Formula, Space group, Theory, Calculated band gap Eg [eV]
Rb3LuF6, C2/m, HSE06, 8.0